SevenNet-l3i5 (machine-learned potential) gives PtCo₂Ir (I-4m2) an enthalpy of formation of 0.0 eV per atom.

PET-OMAD-S (machine-learned potential) gives Al₆N₃AsP₂ (P31m) a polycrystalline longitudinal sound velocity of 7.494 km s⁻¹, a polycrystalline transverse sound velocity of 3.862 km s⁻¹ and a θD from the mean sound velocity of 518.8 K.